Within r²SCAN, an O vacancy with 2 N in place of 2 O beside it near the interface of amorphous SiO2 on amorphous InGaZnO4 (model 2) (0.5 Å into the amorphous InGaZnO4 from interface 2) (remark: one site in one model; the defect moves or rebonds away from this site; a lower structure may be missing; includes a wider rearrangement of the stack; an unsure charge correction; not checked against measurements) is found to have a passivation reaction energy, atom exchange with N2 and O2 molecules, negative for an exothermic reaction, with the Fermi level at mid-gap of amorphous InGaZnO4 of 7.33 eV.
A Hf atom (in Cl2HHfS; bonded to 2 Cl and S, and to 2 O of the surface) of the adsorbed product of the step O-HfCl3* + H2S → O-HfCl2(SH)* + HCl (earlier: HfCl4 binds at O-H and loses Cl as HCl) on α-cristobalite SiO2(101) with 4.9 single silanols per nm² (coverage 0.61 per nm²) was studied in PBEsol ΔSCF on r2SCAN+rVV10 geometries (remark: its lab check passed, but had no case like this; its calibration, in a metal, may not carry over; the product may have lower forms; less sure for a transition metal in a compound), where its EB(Hf 4f7/2) (adsorbate-free surface E_vac = 0, calibrated to one experimental line) equals 22.59 eV.